r²SCAN predicts that NbCoPd$_{7}$ [Imm2] has a ΔH$_{f}$ of -0.23 eV/atom. When KH2PO4 (I-42d) is measured, the band gap is 6.95 eV (298 K). r²SCAN predicts that KH2PO4 [Fdd2] has a computed energy gap of 6.27 eV. r2SCAN+rVV10 gives CrSeBr [F-43m] an incompressibility of 35 GPa. r²SCAN gives NbNiC [Pmma] a modulus of rigidity of 131 GPa and an E-modulus of 334 GPa. r2SCAN+rVV10 gives Ti$_{4}$CO$_{2}$ [R-3m] a ΔH$_{f}$ of -2.00 eV/atom. r2SCAN+rVV10 predicts that Cu$_{3}$VS$_{3}$ [Cmm2] (remark: the magnetic order is undecided) has a magnetization M of 0.05 μB per atom. r²SCAN gives InIr$_{2}$O$_{6}$ [P2$_{1}$/m] a computed energy gap of 0.11 eV. r²SCAN predicts that the (11-22) face of TiCrSn$_{4}$ [P6$_{2}$22] has a surface energy σ of 0.87 J m⁻². r²SCAN predicts that MgBe4C2HF [P63mc] has an average volume per atom of 8.1 Å^3/atom. r2SCAN+rVV10 predicts that MnCr$_{2}$Te$_{4}$ [Fd-3m] has a ΔH$_{f}$ of -0.49 eV/atom. r2SCAN+rVV10 predicts that HfGe4Bi5 [P4/mmm] has a magnetization M of 0.00 μB per atom. r2SCAN+rVV10 gives Sc$_{2}$SbTe$_{3}$ [P2$_{1}$/m] an average volume per atom of 30.1 Å^3/atom. r²SCAN predicts that Fe$_{21}$Ga$_{7}$O$_{40}$ [P1] has an average volume per atom of 10.7 Å^3/atom. r2SCAN+U predicts that CoRuO3 [P-1] has a density of 6.63 g/cc, an energy relative to the most stable decomposition products of 45 meV atom⁻¹ and a total DOS at the Fermi energy of 0.10 per eV per atom. r2SCAN+rVV10 predicts that B$_{2}$SeS$_{2}$ [I-42d] has a density of 2.73 g/cc, an energy relative to the most stable decomposition products of -10 meV atom⁻¹ and a cohesive energy of 4.69 eV/atom. r2SCAN+rVV10 predicts that Sc3Se3S [Cm] has an average volume per atom of 22.0 Å^3/atom. r2SCAN, at 300 K with vibrations gives Lu2Cr7N9 [R-3] a V(300 K) from r2SCAN with phonon contributions of 9.89 Å^3/atom. HSE06 predicts that Y$_{4}$Zr$_{3}$O$_{12}$ [P-1] has a computed energy gap of 5.83 eV. r2SCAN+U gives CuOs$_{2}$O$_{6}$ [P4$_{2}$/mnm] an incompressibility of 221 GPa. r²SCAN gives V$_{2}$RuRhAs$_{2}$ [P-4m2] a ΔH$_{f}$ of -0.47 eV/atom. r²SCAN predicts that Sc$_{2}$B$_{3}$N$_{5}$ [P2$_{1}$] has a density of 3.02 g/cc, an energy relative to the most stable decomposition products of 74 meV atom⁻¹ and a cohesive energy of 6.68 eV/atom. r²SCAN predicts that YAl$_{2}$Si$_{2}$ [P-3m1] has a modulus of rigidity of 47 GPa and an E-modulus of 118 GPa. r²SCAN predicts that Cs3NiO2 [P42/mnm] (remark: the magnetic order is undecided) has a largest atomic magnetic moment of 0.82 Bohr magnetons, a μ_0M_s of 0.07 T and an energy by which FM order is favored over the best competing order of 0.0 meV per magnetic atom. r²SCAN gives SrInRuO$_{5}$ [P-1] a magnetization M of 0.00 μB per atom.